DFT results

| crystal | system | theory | remark | result |
|---|---|---|---|---|
| free pair of neutral lanthanum and platinum atoms | different orbitals for different spins, lowest state found | scalar-relativistic LDA | unlike r2SCAN's | net number of unpaired spins (0.45 Å apart) 1; net number of unpaired spins (0.7 Å apart) 3; net number of unpaired spins (0.8 Å apart) 3 |
| the reaction Al(CH3CH(CH2)CH3)Cl* → Al(CH3CH(CH2)CH3)* + Cl* on Al/Ir-terminated IrAl(110) | - | harmonic transition-state theory on r2SCAN+rVV10//rev-vdW-DF2 | the same calculation in rev-vdW-DF2 missed its lab check on barriers | log10 of the forward rate constant in s⁻¹ (200 °C) 10.6; log10 of the forward rate constant in s⁻¹ (300 °C) 10.9; log10 of the forward rate constant in s⁻¹ (400 °C) 11.2; log10 of the backward rate constant in s⁻¹ (300 °C, per site at unit coverages) 11.2 |
| gaseous CH3CN | p = 10 Pa, p(N2) = 100 Pa | unimolecular rate theory on r2SCAN-D4//PBE0-D3(BJ) | the same calculation in ωB97M-V missed its lab check on main-group rates; faster routes may be missing | log10 of an upper bound on the total one-step unimolecular decomposition rate in s⁻¹ (100 °C) -36.8; log10 of an upper bound on the total one-step unimolecular decomposition rate in s⁻¹ (200 °C) -26.0; log10 of an upper bound on the total one-step unimolecular decomposition rate in s⁻¹ (300 °C) -19.0; log10 of an upper bound on the total one-step unimolecular decomposition rate in s⁻¹ (400 °C) -14.2 |
| clean Si(001)-2×1, with its top two layers of Ge | neutral Al atom on Si's site, 2.36 nm² cell | RPBE//r2SCAN+rVV10 | r2SCAN+rVV10 missed its lab check | segregation energy from the ninth atomic layer to the third atomic layer (between the dimer rows) (negative if favourable) -0.73 eV; segregation energy from the ninth atomic layer to the fourth atomic layer (between the dimer rows) (negative if favourable) -0.46 eV; segregation energy from the ninth atomic layer to the fourth atomic layer (under a dimer row) (negative if favourable) -0.31 eV; segregation energy from the ninth atomic layer to the sixth atomic layer (negative if favourable) -0.17 eV |
| amorphous In-Ga-Zn-O (In:Ga:Zn = 2:3:1) | O atom (bonded to 2 In and 1 Ga at 1.85 to 2.21 Å), defect-free quenched configuration #1 | r²SCAN | such values missed their lab check; a learned potential made the glass | quadrupole coupling C_Q of ¹⁷O -4.28 MHz; field-gradient asymmetry η 0.82 |
| clean β-Si3N4(0001) surface | etch step CH3F(g) → CH3 (on 1 N) + F (on 1 Si) (CH3F breaking its C-F bond), 1.50 nm² slab model | r2SCAN+rVV10 | the surface is metastable, as it has a lower form | zero-point correction to the activation barrier (from the adsorbed state) -0.09 eV; zero-point correction to the transition-state energy (relative to the separated reactants) -0.02 eV; zero-point correction to the adsorption energy before reaction 0.07 eV; zero-point correction to the reaction energy (from the separated reactants to the product) 0.06 eV |
| reaction Ti(N(CH3)2)2* + H* → Ti(N(CH3)2)* + HN(CH3)2* on Al-terminated Al3Ti(110) | - | optB88-vdW//rev-vdW-DF2 | the same calculation in rev-vdW-DF2 missed its lab check; the saddle is only one stage's, and another may be higher; DFT didn't follow the whole path | activation barrier from the separately adsorbed reactants 1.47 eV |
| gaseous Zn(allyl)2 | name: bis(allyl)zinc | ωB97M-V without VV10//ωB97X-D3(BJ) | - | dipole moment 0.99 D |